HSE06-D3(BJ)//r2SCAN+rVV10 gives the reaction O-InMe2* + N2O → O-InMe(OMe)* + N2 (oxidant's insertion; following O-H* + InMe3 → O-InMe2* + CH4; the grafted In is bonded to one O and one OH of the surface) on hydroxylated α-cristobalite SiO₂(101) (single silanols, 4.9 OH/nm²) (A_cell = 1.63 nm²) a post-reaction slab LUMO (vs. vacuum, any volatile product removed) of -1.34 eV.